[ωB97X-D3(BJ)] MoOCl4···N2H4 precursor complex on the gas-phase protolysis pathway to MoO(NH2NH)Cl3 + HCl, singlet spin state: entropy at 298 K and 1 bar relative to the separated reactants = -152.9 J/(mol K), total Hirshfeld charge on the first reactant's atoms = -0.14 e
[ωB97X-D3(BJ)] reactant-side complex along the gas-phase abstraction path from AlH(CH3)2 + OH to AlH(CH2)(CH3) + H2O, spin multiplicity 2: entropy at 298 K and 1 bar relative to the separated reactants = -120.6 J/(mol K), Al-O distance (additional bond between the two reactants) = 1.72 Å, Al-O Mayer bond order (additional bond between the two reactants) = 1.15, total Hirshfeld charge on the first reactant's atoms = 0.26 e, net spin population on the first reactant's atoms = 0.97
[ωB97X-D3(BJ)] reactant-side complex on the gas-phase pathway from HN(CH3)2 + cyclo[NHSiH2NHSiH2] to CH3N(CH3)SiH2NHSiH2NH2, singlet; second reactant: a molecular model of a silazane ring of two Si; surface modeled: silicon nitride (remark: a structure keeps a stray imaginary mode): entropy at 298 K and 1 bar relative to the separated reactants = -154.9 J/(mol K)
[ωB97X-D3(BJ)] precursor complex in the gas-phase ligand metathesis of MoO2Br2 with Al(CH3)3 giving MoO2(CH3)Br and Al(CH3)2Br, singlet spin state: entropy at 298 K and 1 bar relative to the separated reactants = -162.9 J/(mol K), O-Al distance (additional bond between the two reactants) = 2.08 Å, O-Al Mayer bond order (additional bond between the two reactants) = 0.29, total Hirshfeld charge on the first reactant's atoms = 0.24 e
[ωB97X-D3(BJ)] reactant-complex minimum on the gas-phase potential energy surface for the addition WOF4 + CH3OH → W(CH3O)(OH)F4, singlet spin state: entropy at 298 K and 1 bar relative to the separated reactants = -150.7 J/(mol K), total Hirshfeld charge on the first reactant's atoms = -0.29 e
[ωB97X-D3(BJ)] reactant complex of the gas-phase oxidative addition RhCp + HI → RhHCpI, S = 1: entropy at 298 K and 1 bar relative to the separated reactants = -113.9 J/(mol K), total Hirshfeld charge on the first reactant's atoms = -0.14 e, net spin population on the first reactant's atoms = 1.92
[ωB97X-D3(BJ)] the product complex of the gas-phase ligand exchange Ru(acac)2(CO)2 + SiH2Cl2 → Ru(acac)Cl(CO)2 + SiH2ClOC(CH3)(CHC(CH3)(O)), singlet; acac: acetylacetonate: entropy at 298 K and 1 bar relative to the separated reactants = -179.8 J/(mol K), Ru-Cl distance (additional bond between the two reactants) = 2.49 Å, Ru-Cl Mayer bond order (additional bond between the two reactants) = 0.46, total Hirshfeld charge on the first reactant's atoms = 0.27 e
[ωB97X-D3(BJ)] reactant complex of the gas-phase oxidative addition CoCp(CO) + N2H4 → Co(NH2)2Cp(CO), S = 1: entropy at 298 K and 1 bar relative to the separated reactants = -143.7 J/(mol K), total Hirshfeld charge on the first reactant's atoms = -0.19 e, net spin population on the first reactant's atoms = 1.95